Task: estimate the r²SCAN result for Cl at the (20-21)[1-210] symmetric tilt grain boundary in hcp Ru (1.39 solute atoms per nm²) (remark: this method missed its lab check).
Answer: segregation energy at the most stable site, relative to the most stable site in bulk Ru (negative = bound) -1.48 eV